First-principles data

Crystal, Space group, Functional, Result
Lu2C, R-3m, r²SCAN, ρ 9.75 g/cc; E_compound − E_competing phases -92 meV atom⁻¹; E_coh per atom 5.91 eV per atom; DOS at the Fermi level 0.43 per eV per atom
Y4In2O, "I4/mmm, no. 139", r²SCAN, ρ 5.66 g/cc; E_compound − E_competing phases 49 meV atom⁻¹; E_coh per atom 4.74 eV per atom; DOS at the Fermi level 0.17 per eV per atom
CsNiPdF5, "Imma, no. 74", r2SCAN+rVV10, ρ 5.24 g/cc; E_compound − E_competing phases 7 meV atom⁻¹; E_coh per atom 4.03 eV per atom
CdVI4, "Cm, no. 8", PBEsol, ρ 4.68 g/cc
PdPtBr4, "P4_2/m, no. 84", r2SCAN+rVV10, ρ 6.17 g/cc; E_compound − E_competing phases 33 meV atom⁻¹; E_coh per atom 3.06 eV per atom
CaMnGe, "P4/nmm, no. 129", r2SCAN+rVV10, ρ 4.40 g/cc; E_coh per atom 3.87 eV per atom
KMo2F7, "C2, no. 5", r²SCAN, ρ 3.92 g/cc; E_compound − E_competing phases 69 meV atom⁻¹; E_coh per atom 4.48 eV per atom
Ge2RuI6, C2/m, r2SCAN+rVV10, ρ 5.54 g/cc; E_compound − E_competing phases 45 meV atom⁻¹; E_coh per atom 2.85 eV per atom